Simulation summary

beta-Ti3Au / PBE0 / net magnetic moment μ 0.03 μB per atom
Tl2O3 [Ia-3] / PBE+D3 / formation energy from the elements -0.71 eV atom⁻¹ [experiment: formation enthalpy -390.6 kJ/mol (298 K)]